Relaxed structures from a DFT study of these cases:
- a Si dangling bond (backed by three N) with As in place of the Si near the interface of Si3N4 on the polar faces of Al0.25Ga0.75N
- a Si dangling bond (backed by three N) near the interface of Si3N4 on the polar faces of Al0.25Ga0.75N

They can include metastable forms and reference structures, such as a clean host or a free molecule. Learned potentials proposed many of the starting structures, and made any amorphous part.

A periodic cell (Al20AsGa55H20N146Si49, charge -1, net moment 1 μB), relaxed in r2SCAN:
291
Lattice="11.4786 0 0 -0.4415 11.4701 0 -0.3003 -0.2072 23.7841" pbc="T T T"
H 7.277 10.346 0.033
N 10.217 1.203 0.521
N 0.059 6.644 0.561
N 9.233 4.393 0.654
N 7.009 1.988 0.819
N 3.881 2.736 0.824
N 6.039 5.09 0.842
N 10.568 9.694 0.833
N 4.312 11.098 0.781
N 0.848 3.544 0.903
N 8.313 7.382 0.914
N 5.242 8.077 0.941
N 2.129 8.917 0.857
N 1.65 0.436 0.964
N 3.105 5.834 1.012
N 7.474 10.436 1.02
Ga 8.754 2.521 1.233
Ga 10.145 7.861 1.332
Al 9.253 10.98 1.33
Ga 6.539 0.295 1.435
Ga 3.381 0.925 1.43
Al 0.428 1.705 1.378
Ga 5.726 3.246 1.353
Ga 10.986 4.873 1.404
Ga 7.836 5.558 1.361
Ga 1.79 7.071 1.399
Al 0.845 10.207 1.42
Ga 2.642 4.108 1.498
Al 4.764 6.309 1.506
Ga 6.996 8.641 1.546
Ga 3.902 9.361 1.51
N 9.231 10.95 3.247
N 0.366 1.771 3.291
N 8.802 2.529 3.259
N 10.979 4.858 3.322
N 7.839 5.557 3.332
N 10.107 7.857 3.297
N 0.862 10.094 3.333
N 6.53 0.216 3.386
N 3.498 0.976 3.386
N 5.674 3.336 3.355
N 2.6 4.071 3.442
N 4.821 6.363 3.421
N 1.735 7.134 3.398
N 3.895 9.344 3.438
N 6.951 8.628 3.459
Ga 1.693 0.463 3.92
Ga 10.101 1.259 3.945
Ga 7.003 2.034 3.915
Ga 9.205 4.305 3.937
Al 3.046 5.851 3.941
Ga 10.548 9.661 3.933
Ga 3.929 2.77 3.994
Ga 0.819 3.536 3.972
Al 6.101 5.074 3.952
Ga -0.034 6.623 3.996
Ga 8.332 7.343 3.959
Al 5.218 8.105 4.029
Al 2.136 8.877 4.007
Ga 7.458 10.446 3.973
Ga 4.346 11.165 4.039
N 1.693 0.476 5.898
N 10.096 1.242 5.901
N 6.988 1.972 5.901
N 3.897 2.765 5.941
N 0.774 3.56 5.93
N 9.251 4.316 5.899
N 6.109 5.059 5.852
N 2.992 5.863 5.868
N 8.332 7.373 5.907
N 5.189 8.153 5.908
N 2.159 8.871 5.909
N 10.533 9.666 5.888
N 7.421 10.47 5.928
N -0.036 6.574 5.951
N 4.365 11.147 5.994
Al 6.545 0.231 6.529
Ga 8.758 2.516 6.506
Ga 5.674 3.276 6.526
Ga 2.569 4.066 6.523
Al 10.977 4.816 6.522
Ga 7.872 5.571 6.49
Ga 4.775 6.335 6.51
Al 1.714 7.114 6.497
Ga 10.105 7.887 6.529
Ga 6.977 8.657 6.503
Al 3.887 9.385 6.529
Ga 9.208 10.931 6.543
Ga 3.451 0.981 6.565
Ga 0.382 1.753 6.558
Ga 0.826 10.163 6.553
N 6.527 0.23 8.436
N 10.979 4.805 8.42
N 7.816 5.568 8.43
N 1.711 7.115 8.387
N 6.935 8.639 8.449
N 3.908 9.345 8.418
N 3.41 1.016 8.529
N 0.407 1.714 8.533
N 8.748 2.516 8.453
N 5.623 3.299 8.489
N 2.6 4.021 8.487
N 4.817 6.33 8.475
N 10.092 7.927 8.474
N 0.833 10.208 8.528
N 9.202 10.929 8.497
Ga 9.186 4.325 9.026
Al 6.095 5.047 9.045
Ga -0.054 6.619 9.026
Ga 8.302 7.373 9.014
Al 5.209 8.106 9.025
Ga 10.075 1.25 9.108
Ga 6.97 2.013 9.088
Al 3.889 2.772 9.098
Ga 0.829 3.532 9.131
Ga 3.008 5.832 9.084
Ga 2.139 8.875 9.118
Ga 7.417 10.421 9.082
Ga 4.298 11.15 9.062
Al 1.706 0.469 9.171
Ga 10.546 9.707 9.193
N 6.107 5.014 10.937
N -0.043 6.659 10.947
N 8.321 7.393 10.923
N 5.188 8.105 10.912
N 3.886 2.779 10.996
N 9.172 4.324 10.95
N 2.939 5.861 11.03
N 7.414 10.421 11.044
N 4.243 11.064 11
N 1.67 0.469 11.096
N 10.049 1.308 11.054
N 7.022 1.993 11.061
N 0.795 3.508 11.132
N 2.155 8.824 11.086
N 10.537 9.768 11.213
Ga 10.943 4.883 11.522
Ga 4.76 6.289 11.543
Ga 6.448 0.178 11.583
Al 8.767 2.591 11.578
Ga 5.652 3.243 11.629
Ga 7.836 5.633 11.578
Ga 10.072 7.915 11.609
Ga 6.96 8.607 11.563
Al 3.905 9.284 11.606
Ga 3.461 0.984 11.703
Al 0.333 1.718 11.65
Al 1.641 7.086 11.677
Ga 2.582 4.073 11.769
Ga 9.11 11.038 11.76
Ga 0.917 10.135 11.878
H 0.205 1.497 13.225
H 3.719 1.139 13.283
N 6.068 0.002 13.408
N 8.92 2.953 13.388
N 10.754 5.221 13.443
N 4.974 6.128 13.435
N 6.94 8.289 13.447
N 8.034 5.776 13.493
N 1.342 7.173 13.543
N 9.944 7.833 13.501
N 4.011 8.714 13.549
N 2.923 4.296 13.636
N 5.547 3.151 13.713
N 8.996 0.003 13.801
N 1.51 9.856 13.825
H 6.516 3.398 13.944
H -0.051 4.554 13.857
Si 9.114 4.58 13.931
Si 8.349 7.42 14.014
Si 5.443 7.635 14.038
H 4.216 9.644 13.953
Si -0.262 6.856 14.122
H 0.421 2.647 14.25
Si 4.524 4.675 14.19
Si 2.328 8.368 14.311
Si 5.556 1.333 14.432
H 9.293 10.981 14.361
Si 6.926 11.175 14.478
Si 8.799 1.725 14.563
N 0.52 3.395 14.95
N 7.222 1.379 15.129
Si 2.141 3.907 15.095
Si 0.832 10.612 15.134
N 1.47 0.813 15.407
N 9.187 4.339 15.597
N 10.603 10.669 15.555
N 4.606 0.44 15.733
N 3.326 2.735 15.667
N 5.625 7.654 15.747
N 8.408 7.83 15.724
N 10.048 1.854 15.786
N 6.549 10.154 15.766
N 4.672 4.849 15.914
N -0.446 6.784 15.875
Si 10.603 3.469 15.982
N 2.732 8.073 15.985
Si 2.987 1.183 16.144
Si -0.149 0.822 16.163
H 9.006 5.107 16.23
N 1.92 5.269 16.214
Si 6.981 8.567 16.308
Si 4.297 7.935 16.73
Si 4.507 3.352 16.786
Si 9.728 7.549 16.788
N 1.204 10.026 16.774
Si 5.224 10.841 16.751
H 6.405 2.068 16.869
Si 3.411 5.4 17.04
Si 0.487 5.779 16.991
Si -0.449 10.206 17.174
N -0.37 4.166 17.433
N 4.183 9.578 17.355
N 5.64 2.336 17.49
Si 2.452 9.176 17.455
N 2.589 1.356 17.799
H 6.736 5.957 17.771
N 10.219 8.915 17.803
N -0.232 0.347 17.889
N 3.953 6.734 17.927
N 6.78 0.078 18.004
N 3.469 4 18.003
N 9.313 6.395 17.98
N 7.037 8.74 18.017
H 2.04 0.62 18.216
H 8.939 2.069 18.3
N 0.532 6.785 18.416
Si 7.837 5.851 18.741
Si 7.311 10.336 18.743
Si 2.764 2.725 18.824
Si 10.128 3.92 18.846
Si 5.768 1.235 18.935
N 8.43 4.292 19.044
N 9.499 2.173 19.159
Si 10.517 6.495 19.223
N 2.072 8.868 19.194
Si 10.343 0.629 19.372
N 8.938 10.646 19.4
Si 10.077 9.277 19.518
Si 6.486 8.073 19.599
Si 4.169 6.297 19.667
N 4.926 -0.171 19.787
Si 1.52 7.308 19.791
N 4.062 2.263 19.857
N 1.421 3.043 19.884
N 10.968 4.958 19.922
N 5.207 5.04 20.026
N 6.492 2.334 20.063
N 2.457 5.905 20.092
N 4.85 7.937 20.108
Si 7.94 3.148 20.23
N 7.487 6.811 20.154
N 9.889 7.754 20.189
N 6.64 9.715 20.195
N 2.176 0.349 20.387
N -0.035 9.908 20.433
Si 5.152 3.453 20.53
Si 1.175 4.682 20.49
Si 1.726 10.083 20.456
Si 3.83 0.754 20.642
Si 4.761 9.694 20.665
Si 1.168 1.617 20.946
N 11.017 0.933 21.019
H -0.401 10.692 20.985
Si 8.694 7.324 21.349
N 0.681 7.409 21.439
H 0.12 8.257 21.419
N 3.116 9.847 21.578
N 7.942 3.609 21.793
Si 7.275 10.067 21.786
N 8.424 0.261 22.057
N 4.597 3.588 22.197
N 0.849 4.862 22.212
N 9.59 5.996 22.228
N 8.218 8.715 22.196
N 4.141 0.936 22.315
N 5.535 10.12 22.273
H 7.632 0.817 22.406
Si 9.876 1.262 22.445
N 1.773 2.292 22.424
N 10.401 2.978 22.48
Si -0.137 6.25 22.523
Si 9.17 4.274 22.64
As 5.354 5.231 22.672
Si 4.059 10.814 22.811
Si 3.518 2.416 22.88
Si 0.542 3.365 22.962
H 1.911 8.687 23.619
H 10.205 9.462 23.593
H 7.964 7.372 23.69
H 4.952 7.908 23.703

A periodic cell (Al20AsGa55H20N146Si49), relaxed in r2SCAN:
291
Lattice="11.4786 0 0 -0.4415 11.4701 0 -0.3003 -0.2072 23.7841" pbc="T T T"
H 7.285 10.359 0.031
N 10.223 1.199 0.511
N 9.224 4.4 0.648
N 0.071 6.636 0.555
N 6.025 5.131 0.691
N 7.005 1.994 0.782
N 3.852 2.706 0.843
N 2.141 8.909 0.848
N 10.574 9.69 0.829
N 4.312 11.093 0.788
N 0.831 3.543 0.891
N 3.153 5.813 0.903
N 8.322 7.4 0.898
N 5.252 8.084 0.931
N 1.656 0.425 0.963
N 7.478 10.448 1.017
Ga 8.748 2.526 1.229
Ga 5.727 3.279 1.278
Ga 7.808 5.577 1.302
Ga 10.153 7.86 1.333
Al 9.261 10.977 1.332
Ga 6.542 0.307 1.433
Al 0.433 1.695 1.379
Ga 10.974 4.874 1.405
Ga 1.817 7.056 1.366
Al 0.85 10.196 1.422
Ga 3.378 0.897 1.471
Ga 2.633 4.105 1.487
Al 4.796 6.315 1.499
Ga 7.007 8.652 1.548
Ga 3.909 9.357 1.518
N 8.803 2.529 3.243
N 9.238 10.95 3.244
N 0.373 1.769 3.287
N 5.675 3.351 3.303
N 10.98 4.857 3.316
N 7.83 5.561 3.291
N 10.117 7.854 3.292
N 0.869 10.087 3.332
N 6.533 0.223 3.378
N 3.5 0.972 3.405
N 2.601 4.086 3.421
N 4.82 6.362 3.398
N 1.759 7.118 3.362
N 3.903 9.343 3.437
N 6.957 8.631 3.455
Ga 1.693 0.457 3.933
Ga 10.103 1.261 3.942
Ga 6.999 2.045 3.9
Ga 9.198 4.311 3.92
Al 6.106 5.074 3.939
Ga 8.337 7.339 3.947
Ga 10.554 9.659 3.934
Ga 3.938 2.778 3.976
Ga 0.82 3.536 3.968
Al 3.054 5.849 3.962
Ga -0.02 6.62 3.985
Al 5.226 8.106 4.027
Al 2.145 8.868 4
Ga 7.463 10.452 3.972
Ga 4.355 11.164 4.047
N 6.113 5.06 5.837
N 1.696 0.473 5.902
N 10.1 1.244 5.896
N 6.988 1.977 5.886
N 3.903 2.769 5.924
N 0.781 3.56 5.923
N 9.254 4.319 5.882
N 3.001 5.863 5.871
N -0.024 6.574 5.939
N 8.338 7.371 5.895
N 5.195 8.149 5.902
N 2.165 8.865 5.902
N 10.539 9.666 5.885
N 7.426 10.472 5.924
N 4.371 11.145 5.995
Al 6.551 0.234 6.526
Ga 8.76 2.519 6.498
Ga 5.677 3.278 6.523
Ga 2.575 4.063 6.525
Al 10.982 4.817 6.513
Ga 7.877 5.572 6.485
Ga 4.785 6.335 6.515
Al 1.72 7.113 6.503
Ga 10.112 7.885 6.523
Ga 6.985 8.657 6.499
Al 3.893 9.382 6.529
Ga 9.214 10.933 6.541
Ga 3.457 0.984 6.562
Ga 0.386 1.754 6.559
Ga 0.832 10.158 6.555
N 6.534 0.231 8.433
N 8.753 2.517 8.446
N 10.986 4.806 8.413
N 7.822 5.568 8.425
N 1.719 7.114 8.389
N 6.942 8.639 8.445
N 3.914 9.344 8.418
N 3.418 1.019 8.527
N 0.413 1.715 8.532
N 5.628 3.3 8.485
N 2.607 4.021 8.486
N 4.824 6.33 8.476
N 10.099 7.925 8.469
N 0.842 10.207 8.529
N 9.209 10.929 8.494
Ga 9.192 4.325 9.021
Al 6.103 5.047 9.044
Ga -0.048 6.618 9.025
Ga 8.309 7.373 9.011
Al 5.217 8.106 9.027
Ga 10.081 1.251 9.105
Ga 6.977 2.014 9.086
Al 3.895 2.773 9.099
Ga 0.835 3.533 9.129
Ga 3.015 5.831 9.087
Ga 2.147 8.874 9.121
Ga 7.424 10.421 9.078
Ga 4.305 11.15 9.059
Al 1.714 0.47 9.17
Ga 10.553 9.705 9.189
N 9.18 4.324 10.947
N 6.116 5.015 10.937
N -0.034 6.659 10.949
N 8.33 7.395 10.922
N 5.196 8.105 10.915
N 3.893 2.781 11.001
N 2.949 5.859 11.036
N 7.422 10.42 11.041
N 4.251 11.064 11.001
N 1.681 0.471 11.102
N 10.058 1.309 11.053
N 7.028 1.992 11.061
N 0.804 3.51 11.131
N 2.163 8.823 11.091
N 10.546 9.768 11.212
Ga 10.95 4.883 11.518
Ga 4.77 6.288 11.545
Ga 6.456 0.175 11.581
Al 8.774 2.591 11.575
Ga 5.661 3.244 11.627
Ga 7.845 5.633 11.574
Ga 10.08 7.916 11.607
Ga 6.968 8.608 11.563
Al 3.913 9.284 11.609
Ga 3.473 0.986 11.701
Al 0.34 1.722 11.651
Al 1.651 7.085 11.68
Ga 2.589 4.074 11.775
Ga 9.118 11.037 11.752
Ga 0.926 10.134 11.876
H 0.215 1.514 13.23
H 3.763 1.15 13.29
N 6.074 -0.012 13.408
N 8.922 2.954 13.387
N 10.762 5.218 13.442
N 4.984 6.125 13.44
N 8.042 5.778 13.491
N 9.956 7.833 13.504
N 6.948 8.292 13.452
N 1.356 7.166 13.553
N 4.019 8.707 13.561
N 5.554 3.15 13.717
N 2.933 4.29 13.651
N 9 0.003 13.801
N 1.527 9.85 13.836
H 6.525 3.392 13.947
H -0.041 4.553 13.853
Si 9.12 4.579 13.926
Si 8.359 7.42 14.009
Si 5.453 7.632 14.04
H 4.225 9.641 13.957
Si -0.252 6.852 14.119
Si 4.537 4.671 14.194
H 0.434 2.663 14.252
Si 2.34 8.361 14.322
Si 5.555 1.325 14.418
H 9.299 10.981 14.355
Si 6.932 11.172 14.478
Si 8.801 1.724 14.559
N 0.533 3.401 14.965
N 7.223 1.376 15.127
Si 2.154 3.908 15.111
Si 0.845 10.616 15.135
N 1.481 0.819 15.409
N 9.192 4.342 15.595
N 10.616 10.673 15.555
N 4.611 0.445 15.742
N 3.337 2.75 15.707
N 8.419 7.834 15.723
N 10.051 1.856 15.783
N 5.635 7.652 15.755
N 6.558 10.157 15.776
N 4.694 4.852 15.923
N -0.43 6.778 15.877
Si 10.604 3.47 15.98
N 2.745 8.056 16.012
Si -0.145 0.828 16.157
Si 2.995 1.188 16.15
H 9.016 5.117 16.22
N 1.943 5.25 16.261
Si 6.991 8.568 16.307
Si 4.317 7.939 16.745
Si 4.544 3.354 16.796
Si 9.744 7.554 16.777
N 1.215 10.036 16.78
Si 5.23 10.845 16.752
H 6.423 2.044 16.868
Si 0.493 5.772 16.997
Si 3.445 5.396 17.056
Si -0.441 10.212 17.174
N -0.373 4.162 17.438
N 4.191 9.58 17.369
N 5.675 2.337 17.501
Si 2.458 9.18 17.455
N 2.587 1.372 17.804
H 6.707 5.928 17.811
N 10.23 8.916 17.799
N -0.233 0.353 17.89
N 6.782 0.081 18.016
N 9.315 6.4 17.97
N 4.013 6.717 17.957
N 7.034 8.733 18.022
N 3.563 4.023 18.07
H 2.016 0.65 18.217
H 8.903 2.075 18.319
N 0.528 6.778 18.424
Si 7.856 5.866 18.731
Si 7.309 10.332 18.744
Si 2.779 2.734 18.826
Si 10.117 3.912 18.84
Si 5.766 1.235 18.942
N 8.422 4.299 19.042
N 9.479 2.175 19.168
Si 10.511 6.49 19.222
N 2.073 8.861 19.195
Si 10.328 0.628 19.363
N 8.932 10.64 19.397
Si 10.075 9.274 19.511
Si 6.486 8.075 19.603
Si 4.133 6.35 19.697
N 4.931 -0.173 19.796
Si 1.496 7.317 19.794
N 4.068 2.238 19.854
N 1.437 3.045 19.891
N 10.955 4.95 19.92
N 6.476 2.359 20.087
N 2.447 5.92 20.107
N 4.849 7.94 20.14
N 7.476 6.799 20.154
N 9.878 7.75 20.182
N 6.633 9.714 20.198
Si 7.926 3.188 20.254
N 2.164 0.339 20.376
N 5.111 5.098 20.405
N -0.041 9.896 20.436
Si 1.153 4.675 20.489
Si 1.717 10.072 20.456
Si 3.814 0.728 20.643
Si 5.125 3.386 20.602
Si 4.762 9.702 20.674
Si 1.145 1.6 20.929
N 11.002 0.924 21.007
H -0.408 10.682 20.984
Si 8.693 7.322 21.349
N 0.672 7.404 21.441
H 0.109 8.253 21.429
N 3.11 9.841 21.576
N 7.864 3.709 21.796
Si 7.269 10.066 21.788
N 8.412 0.263 22.055
N 4.432 3.523 22.221
N 0.837 4.846 22.207
N 9.587 6.002 22.228
N 8.207 8.71 22.191
N 4.116 0.913 22.318
N 5.529 10.118 22.277
Si 9.869 1.245 22.446
N 1.703 2.246 22.432
H 7.629 0.801 22.453
N 10.35 2.976 22.454
As 4.722 5.271 22.51
Si -0.145 6.244 22.526
Si 9.137 4.288 22.642
Si 4.049 10.795 22.824
Si 3.405 2.321 22.926
Si 0.491 3.352 22.954
H 1.924 8.699 23.61
H 10.217 9.462 23.589
H 7.976 7.424 23.681
H 4.976 7.951 23.695

A periodic cell (Al20AsGa55H20N146Si49, charge +1, net moment 1 μB), relaxed in r2SCAN:
291
Lattice="11.4786 0 0 -0.4415 11.4701 0 -0.3003 -0.2072 23.7841" pbc="T T T"
H 7.239 10.337 0.021
N 10.202 1.191 0.467
N 0.076 6.606 0.524
N 9.161 4.402 0.63
N 6.972 2 0.758
N 3.788 2.672 0.845
N 0.765 3.531 0.846
N 5.886 5.107 0.784
N 3.258 5.745 0.777
N 2.151 8.886 0.817
N 10.56 9.663 0.804
N 4.303 11.087 0.783
N 8.286 7.381 0.876
N 1.638 0.393 0.952
N 5.239 8.061 0.98
N 7.462 10.439 1.001
Ga 8.729 2.503 1.221
Ga 5.664 3.221 1.334
Ga 7.751 5.568 1.292
Ga 1.818 7.041 1.298
Ga 10.132 7.839 1.31
Al 9.252 10.964 1.303
Ga 6.533 0.301 1.428
Al 0.406 1.662 1.35
Ga 10.928 4.861 1.39
Al 0.833 10.165 1.407
Ga 3.353 0.859 1.48
Ga 2.577 4.048 1.475
Ga 3.905 9.364 1.524
Ga 7.006 8.653 1.56
Al 4.798 6.348 1.673
N 8.784 2.512 3.228
N 9.23 10.934 3.22
N 0.362 1.751 3.263
N 5.65 3.325 3.323
N 10.955 4.84 3.295
N 7.789 5.544 3.273
N 1.778 7.077 3.291
N 10.104 7.829 3.267
N 0.861 10.054 3.314
N 6.524 0.211 3.369
N 3.482 0.954 3.405
N 2.579 4.088 3.39
N 3.897 9.332 3.438
N 4.785 6.35 3.49
N 6.947 8.616 3.46
Ga 1.675 0.431 3.93
Ga 10.093 1.244 3.931
Ga 6.99 2.022 3.92
Ga 9.174 4.295 3.913
Ga 8.326 7.32 3.949
Ga 10.541 9.639 3.922
Ga 3.908 2.756 3.989
Ga 0.792 3.515 3.96
Al 6.093 5.041 3.979
Al 3.021 5.824 4.016
Ga -0.027 6.601 3.959
Al 2.141 8.844 3.987
Ga 7.46 10.443 3.974
Al 5.221 8.117 4.067
Ga 4.347 11.156 4.056
N 1.69 0.454 5.893
N 10.094 1.23 5.881
N 6.983 1.961 5.89
N 3.89 2.756 5.925
N 0.776 3.543 5.907
N 9.246 4.305 5.868
N 6.108 5.041 5.856
N 2.987 5.842 5.893
N -0.02 6.56 5.91
N 8.335 7.352 5.888
N 5.194 8.14 5.925
N 2.163 8.839 5.886
N 10.533 9.649 5.869
N 7.423 10.46 5.919
N 4.368 11.132 5.995
Al 6.549 0.217 6.538
Ga 8.759 2.504 6.502
Ga 5.668 3.258 6.541
Ga 2.562 4.04 6.548
Al 10.979 4.803 6.504
Ga 7.876 5.556 6.498
Ga 4.782 6.321 6.535
Al 1.712 7.099 6.517
Ga 10.111 7.869 6.518
Ga 6.99 8.646 6.512
Al 3.888 9.37 6.541
Ga 0.827 10.138 6.549
Ga 9.213 10.919 6.541
Ga 3.449 0.966 6.57
Ga 0.379 1.736 6.557
N 6.539 0.219 8.436
N 8.758 2.506 8.443
N 10.992 4.793 8.401
N 7.828 5.555 8.429
N 1.724 7.1 8.393
N 6.951 8.628 8.45
N 3.919 9.333 8.423
N 3.422 1.004 8.527
N 0.418 1.703 8.523
N 5.631 3.285 8.492
N 2.611 4.005 8.495
N 4.83 6.316 8.483
N 10.107 7.909 8.459
N 0.847 10.191 8.517
N 9.214 10.917 8.489
Ga 9.202 4.314 9.026
Ga -0.043 6.603 9.03
Ga 8.319 7.361 9.017
Al 5.225 8.095 9.035
Ga 10.088 1.238 9.108
Ga 6.984 2 9.096
Al 3.9 2.756 9.114
Ga 0.838 3.518 9.137
Al 6.11 5.033 9.057
Ga 3.022 5.816 9.1
Ga 2.152 8.862 9.125
Ga 7.431 10.412 9.089
Ga 4.311 11.139 9.075
Al 1.717 0.455 9.169
Ga 10.559 9.693 9.188
N 9.199 4.317 10.947
N 6.133 5.003 10.948
N -0.014 6.645 10.948
N 8.348 7.385 10.923
N 5.215 8.091 10.919
N 3.908 2.766 11.009
N 2.97 5.844 11.043
N 7.433 10.416 11.048
N 4.267 11.054 11.014
N 1.688 0.456 11.091
N 10.071 1.299 11.05
N 7.044 1.984 11.065
N 0.821 3.498 11.134
N 2.183 8.81 11.085
N 10.561 9.757 11.205
Ga 10.971 4.87 11.527
Ga 6.468 0.172 11.6
Al 8.791 2.583 11.578
Ga 5.675 3.231 11.636
Ga 7.865 5.625 11.584
Ga 4.789 6.277 11.562
Ga 10.102 7.905 11.604
Ga 6.988 8.601 11.565
Al 3.933 9.272 11.611
Ga 3.474 0.97 11.72
Al 0.354 1.708 11.655
Al 1.674 7.074 11.677
Ga 2.61 4.06 11.788
Ga 9.134 11.029 11.756
Ga 0.945 10.121 11.87
H 0.23 1.506 13.233
H 3.697 1.122 13.295
N 6.103 0.024 13.435
N 8.949 2.952 13.383
N 10.8 5.208 13.45
N 8.081 5.78 13.498
N 5.017 6.119 13.459
N 1.404 7.155 13.548
N 10 7.825 13.497
N 6.987 8.296 13.454
N 4.065 8.701 13.56
N 5.59 3.15 13.736
N 2.969 4.279 13.662
N 9.029 0.002 13.803
N 1.582 9.836 13.816
H 6.564 3.403 13.942
H -0.007 4.541 13.866
Si 9.154 4.574 13.93
Si 8.402 7.426 14.007
Si 5.496 7.629 14.045
H 4.266 9.637 13.952
Si -0.204 6.847 14.111
Si 4.57 4.664 14.216
H 0.462 2.656 14.283
Si 2.39 8.349 14.316
H 9.331 10.979 14.352
Si 5.631 1.36 14.466
Si 6.968 11.191 14.495
Si 8.851 1.728 14.562
N 0.567 3.394 14.994
Si 2.187 3.902 15.12
Si 0.908 10.613 15.109
N 7.279 1.396 15.161
N 1.54 0.816 15.382
N 10.682 10.656 15.529
N 9.214 4.327 15.597
N 3.387 2.75 15.723
N 8.473 7.871 15.715
N 4.678 0.489 15.789
N 10.108 1.843 15.762
N 5.695 7.67 15.758
N 6.603 10.195 15.811
N -0.366 6.8 15.865
Si 10.63 3.463 16.011
N 4.725 4.848 15.952
N 2.812 8.051 16.011
Si -0.09 0.816 16.13
Si 3.038 1.187 16.147
H 9.061 5.122 16.202
N 1.961 5.254 16.251
Si 7.043 8.6 16.3
Si 9.824 7.6 16.736
Si 4.558 3.36 16.849
Si 4.377 7.942 16.75
N 1.293 10.035 16.754
Si 5.276 10.88 16.795
H 6.465 2.1 17.001
Si 0.506 5.749 16.999
Si 3.453 5.403 17.055
Si -0.358 10.208 17.149
N 4.247 9.586 17.393
N 11.081 4.206 17.459
Si 2.514 9.173 17.451
N 5.713 2.394 17.631
H 6.791 6.125 17.652
N 2.612 1.35 17.799
N 10.317 8.921 17.791
N -0.143 0.324 17.86
N 9.412 6.447 17.924
N 4.059 6.711 17.958
N 7.078 8.771 18.018
N 6.824 0.138 18.073
N 3.513 4.019 18.07
H 2.02 0.629 18.184
H 8.746 2.119 18.426
N 0.609 6.725 18.452
Si 7.924 6.011 18.582
Si 7.353 10.366 18.749
Si 2.718 2.726 18.801
Si 10.015 3.885 18.858
N 9.61 2.2 18.959
N 8.294 4.41 19.032
Si 5.848 1.29 19.058
Si 10.564 6.495 19.218
N 2.11 8.845 19.194
Si 10.336 0.68 19.253
N 8.969 10.662 19.353
Si 10.112 9.291 19.488
Si 6.507 8.114 19.576
Si 4.265 6.286 19.674
Si 1.603 7.266 19.79
N 4.976 -0.1 19.852
N 3.929 2.269 19.93
N 1.366 3.014 19.859
N 10.898 4.943 19.927
N 5.398 4.934 20.093
N 2.562 5.862 20.143
N 7.513 6.836 20.083
N 4.898 7.915 20.144
Si 7.111 4.083 20.226
N 9.91 7.761 20.165
N 6.638 9.739 20.19
N 6.378 2.524 20.309
N 2.143 0.313 20.363
Si 1.715 10.052 20.441
Si 1.116 4.639 20.455
N -0.029 9.877 20.46
Si 3.772 0.73 20.653
Si 4.87 3.42 20.717
Si 4.781 9.712 20.677
Si 1.093 1.565 20.888
N 10.96 0.919 20.959
H -0.395 10.691 20.967
Si 8.707 7.357 21.312
N 0.713 7.359 21.42
H 0.165 8.221 21.384
N 3.125 9.854 21.557
Si 7.262 10.073 21.781
N 7.563 4.25 21.851
N 8.369 0.263 22.026
N 0.798 4.804 22.182
N 9.574 6.033 22.222
N 8.204 8.719 22.177
N 4.062 0.937 22.335
N 4.093 3.675 22.257
N 5.528 10.128 22.285
H 7.577 0.799 22.403
Si 9.82 1.228 22.365
N 1.564 2.184 22.428
N 10.169 2.999 22.388
Si -0.146 6.227 22.486
Si 9.046 4.366 22.634
Si 4.043 10.811 22.817
Si 3.256 2.298 22.931
Si 0.361 3.325 22.902
As 4.371 5.309 23.022
H 1.942 8.712 23.58
H 10.208 9.438 23.563
H 7.938 7.411 23.658
H 4.961 7.881 23.741
